Calculated properties

We ran r2SCAN+rVV10 with HSE06 band edges on Cu₂CdGeSe₄(001) grown on Ge(110), coincidence cell 2 and found that its VBM of Cu₂CdGeSe₄ relative to Ge is -0.985 eV and its CBM of Cu₂CdGeSe₄ relative to Ge is -0.828 eV. When GaSb(110) grown on SrBi₂O₄(100) is calculated with r2SCAN+rVV10 with HSE06 band edges, the VBM of GaSb relative to SrBi₂O₄ is 2.88 eV and the CBM of GaSb relative to SrBi₂O₄ is -0.0409 eV. We ran r2SCAN+rVV10 with HSE06 band edges on Cu₂O(110) grown on RbSmO₂(101̄4), coincidence cell 2 (remark: 4f levels left out) and found that its VBM of Cu₂O relative to RbSmO₂ is 1.64 eV and its CBM of Cu₂O relative to RbSmO₂ is -1.30 eV. We ran r2SCAN+rVV10 with HSE06 band edges on AlNbO₄(001) grown on ZnO(101̄0) and found that its VBM of AlNbO₄ relative to ZnO is -1.73 eV and its CBM of AlNbO₄ relative to ZnO is 0.861 eV.